According to LAK on r2SCAN geometries, an In atom (bonded to 6 O; 3.56 Å from the defect) at interstitial H (charge -1; as H on metal; nearest metals In at 1.8 Å, Zn at 1.9 Å, Zn at 2.1 Å, Zn at 2.3 Å and In at 3.2 Å) in InGaZnO4 (amorphous, quench rate = 3 K/ps) (remark: such values missed their lab check, which had only other elements; a learned potential made the glass; usually not the lowest form at this charge; includes a lasting rearrangement of the glass; the sign means little, as η is near 1) has a nuclear quadrupole interaction constant C_Q(¹¹⁵In) of 141 MHz.